Computed values

Within r2SCAN meta-GGA, Ca2PtIrO6 in C2/m is found to have a Vzz at the Ca nucleus of 1.02 ×10²¹ V/m², an asymmetry parameter η of the Ca EFG tensor of 0.70, a magnitude of CQ(Ca) of 1.01 MHz and a position of the highest-frequency peak in the calcium NQR spectrum of 0.205 MHz.
CuMgLaSi₂ in I4̄m2 was studied in r2SCAN meta-GGA, where its Vzz at the La nucleus equals 6.42 ×10²¹ V/m², its asymmetry parameter η of the La EFG tensor equals 0.00, its magnitude of CQ(La) equals 32.0 MHz, its position of the highest-frequency peak in the lanthanum NQR spectrum equals 6.85 MHz, its Vzz at the Mg nucleus equals -0.84 ×10²¹ V/m² and its asymmetry parameter η of the Mg EFG tensor equals 0.00.
Rh₄ScCa in F4̄3m was studied in r2SCAN meta-GGA, where its Vzz at the Ca nucleus equals 0.00 ×10²¹ V/m², its Vzz at the Sc nucleus equals 0.00 ×10²¹ V/m², its Vzz at the Rh nucleus equals -2.88 ×10²¹ V/m² and its asymmetry parameter η of the Rh EFG tensor equals 0.00.
CuRh₄Mg₅ in P4/mmm was studied in r2SCAN meta-GGA, where its Vzz at the Cu nucleus equals -3.52 ×10²¹ V/m², its asymmetry parameter η of the Cu EFG tensor equals 0.00, its magnitude of CQ(Cu) equals 18.7 MHz and its position of the highest-frequency peak in the copper NQR spectrum equals 9.36 MHz.
Within r²SCAN+rVV10, BaAuAs in P63/mmc is found to have a Vzz at the Ba nucleus of -2.91 ×10²¹ V/m², an asymmetry parameter η of the Ba EFG tensor of 0.00, a magnitude of CQ(Ba) of 16.6 MHz, a position of the highest-frequency peak in the barium NQR spectrum of 8.30 MHz, a Vzz at the As nucleus of -18.6 ×10²¹ V/m² and an asymmetry parameter η of the As EFG tensor of 0.00.
Within r2SCAN meta-GGA, TaLaN₂ in Pnma is found to have a Vzz at the La nucleus of -10.8 ×10²¹ V/m², an asymmetry parameter η of the La EFG tensor of 0.14, a magnitude of CQ(La) of 53.7 MHz, a position of the highest-frequency peak in the lanthanum NQR spectrum of 11.5 MHz, a Vzz at the Ta nucleus of 16.1 ×10²¹ V/m² and an asymmetry parameter η of the Ta EFG tensor of 0.08.
C12H12CoN2O6V2 in P-1 was studied in r²SCAN+rVV10, where its Vzz at the Co nucleus equals -14.8 ×10²¹ V/m², its asymmetry parameter η of the Co EFG tensor equals 0.17, its magnitude of CQ(Co) equals 151 MHz and its position of the highest-frequency peak in the cobalt NQR spectrum equals 32.2 MHz.
SrGa12O19 in P63mc was studied in r2SCAN meta-GGA, where its Vzz at the Sr nucleus equals -2.74 ×10²¹ V/m², its asymmetry parameter η of the Sr EFG tensor equals 0.00, its magnitude of CQ(Sr) equals 20.2 MHz and its position of the highest-frequency peak in the strontium NQR spectrum equals 3.36 MHz.
Au₉AgCu₂ in P4/mmm was studied in r2SCAN meta-GGA, where its Vzz at the Cu nucleus equals -0.02 ×10²¹ V/m², its Vzz at the Ag nucleus equals 0.40 ×10²¹ V/m² and its asymmetry parameter η of the Ag EFG tensor equals 0.00.
Within r²SCAN+rVV10, Ag₂NaGeF₈ in P2/m is found to have a Vzz at the Na nucleus of -2.21 ×10²¹ V/m², an asymmetry parameter η of the Na EFG tensor of 0.54, a magnitude of CQ(Na) of 5.57 MHz, a position of the highest-frequency peak in the sodium NQR spectrum of 2.92 MHz, a Vzz at the Ag nucleus of -7.79 ×10²¹ V/m² and an asymmetry parameter η of the Ag EFG tensor of 0.78.
Within r²SCAN+rVV10, ScY₂LaSe₆ in R3 is found to have a Vzz at the La nucleus of 4.06 ×10²¹ V/m², an asymmetry parameter η of the La EFG tensor of 0.00, a magnitude of CQ(La) of 20.2 MHz, a position of the highest-frequency peak in the lanthanum NQR spectrum of 4.33 MHz, a Vzz at the Sc nucleus of -0.24 ×10²¹ V/m² and an asymmetry parameter η of the Sc EFG tensor of 0.00.
Within r2SCAN meta-GGA, Sc₆As₃P₂Te in C2/m is found to have a Vzz at the P nucleus of -0.34 ×10²¹ V/m², an asymmetry parameter η of the P EFG tensor of 0.39, a Vzz at the Te nucleus of 1.54 ×10²¹ V/m² and an asymmetry parameter η of the Te EFG tensor of 0.29.
CoTh₂ in C2/m was studied in r2SCAN meta-GGA, where its Vzz at the Co nucleus equals -5.40 ×10²¹ V/m², its asymmetry parameter η of the Co EFG tensor equals 0.68, its magnitude of CQ(Co) equals 54.8 MHz and its position of the highest-frequency peak in the cobalt NQR spectrum equals 11.2 MHz.
Within r2SCAN meta-GGA, SnAu₃Pd₁₂ in P4/mmm is found to have a Vzz at the Sn nucleus of -3.77 ×10²¹ V/m² and an asymmetry parameter η of the Sn EFG tensor of 0.00.
Sr₂CmRuO₆ in P2₁/c was studied in r2SCAN meta-GGA, where its Vzz at the Sr nucleus equals -4.59 ×10²¹ V/m², its asymmetry parameter η of the Sr EFG tensor equals 0.33, its magnitude of CQ(Sr) equals 33.9 MHz, its position of the highest-frequency peak in the strontium NQR spectrum equals 5.59 MHz, its Vzz at the Ru nucleus equals 0.65 ×10²¹ V/m² and its asymmetry parameter η of the Ru EFG tensor equals 0.42.
Within r2SCAN meta-GGA, AgPt₃Mg₄ in R3̄m is found to have a Vzz at the Ag nucleus of 0.51 ×10²¹ V/m² and an asymmetry parameter η of the Ag EFG tensor of 0.00.